Computed values

V$_{3}$Mn$_{3}$Sn$_{2}$ (space group Pm) (+2% uniaxial deformation along [010], cell otherwise fixed) was studied in DFT-LDA, where its net moment equals 0.38 μB per atom.

Within AM05, FePt (space group Pm-3m) (remark: not the ground state) is found to have a net moment of 1.72 μB per atom. Experiment gives FePt (L1_0, P4/mmm) a saturation moment per atom of 1.7 μB (approximate value, magnetometry).

Within DFT-LDA, HfCrN$_{2}$ (space group P-6m2) (keeping the HfTiN$_{2}$ lattice) is found to have a net moment of 0.47 μB per atom.

Mn6RuPtN2 (space group P4/mmm) (+1.5% biaxial strain in the (001) plane, other dimensions held) was studied in DFT (PBEsol) (remark: doubtful), where its net moment equals 1.11 μB per atom.

Within HSE06 hybrid DFT, a 2D slab of AgCrP$_{2}$Se$_{6}$ (uniaxial ΔL/L$_{0}$ = +2.4% along the in-plane direction orthogonal to a shortest lattice vector) is found to have a net moment of 0.30 μB per atom.

IrCoAgAl (space group F-43m) was studied in RPBE, where its net moment equals 0.36 μB per atom.

LaFeSe3 (space group Pm-3m) was studied in DFT-LDA, where its net moment equals 0.50 μB per atom.

CrSb (space group P6$_{3}$/mmc) (keeping the TiSb lattice) was studied in DFT (PBEsol), where its net moment equals 1.51 μB per atom.